We ran DFT (r2SCAN) on interstitial Ni in TaV5C4 [C2/m] and found that its single-atom nickel binding energy in the host is -1.44 eV, its partial atomic volume of a single added Ni atom is 5.1 Å3 and its change in total magnetic moment of the cell on adding one Ni atom is 0.00 Bohr magnetons. When ZrGe₂O₆ [P-31m, trigonal] is calculated with DFT (r2SCAN), the bulk modulus K is 236 GPa.